DFT results

BN (F-43m), C on N's site next to interstitial H, charge -1, spin 1/2, about Cs symmetry, nucleus: B with 1 C at 1.56 Å and 3 N at 1.58 to 1.59 Å, 2.16 Å from the atom with the most spin by DFT-HSE06 (remark: this charge is never the stable one; in a test radical the isotropic part was over 25% off the all-electron value) -> ¹¹B Fermi contact term A<sub>iso</sub> 26.6 MHz, dipolar hyperfine coupling T of ¹¹B (A∥ = a<sub>iso</sub> + 2T) 1.86 MHz